Calculated properties

| Formula | Symmetry | Method | Enthalpy of formation [eV per atom] |
|---|---|---|---|
| MgFePd2 | I4/mmm, no. 139 | DFT-r2SCAN | -0.4 |